First-principles data

1. V3S4 (trivanadium tetrasulfide) (space group P6_3/m, No. 176), substitutional oxygen impurity at the sulfur site (O_S) (6-fold site), 1 in 16: HSE06 density of electronic states g(E) within roughly 0.4 eV on either side of the Fermi level 0.273 states/eV per atom
2. LaRhIn2 (space group Cmcm, No. 63), substitutional cobalt impurity at the rhodium site (CoRh), 1 in 8: HSE06 density of electronic states g(E) within roughly 0.4 eV on either side of the Fermi level 0.360 states/eV per atom